{"formula": "CuHf4P", "sg": "P4/mcc", "case": "(1 0 1) slab, thickness t = 8.1 Å", "xc": "DFT (PBEsol)", "surface energy per unit area [J m⁻²]": 2.04}
{"formula": "Ga2Sr2Ge", "sg": "C2/m", "case": "(0 1 0) slab, thickness t = 8.4 Å", "xc": "PET-MAD-S 1.6 (machine-learned potential)", "surface energy per unit area [J m⁻²]": 0.77}
{"formula": "ZnAuTi4C2", "sg": "P-6m2", "case": "(11-20) slab, thickness t = 4.5 Å", "xc": "HSE06 hybrid DFT", "remark": "doubtful: it includes the strain energy of another functional's geometry", "surface energy per unit area [J m⁻²]": 2.28}
{"formula": "Al7Ag4", "sg": "C2/m", "case": "(0 0 1) slab, thickness t = 13.1 Å", "xc": "DFT (PBEsol)", "surface energy per unit area [J m⁻²]": 1.17}